DFT results

crystal & space group & theory & E(⁴T_1(F)) of Co²⁺ [eV] & E(⁴T_1(P)) of Co²⁺ [eV] \\
\hline
MgCd2P2 & #164 & NEVPT2 & 0.94 & 2.34 \\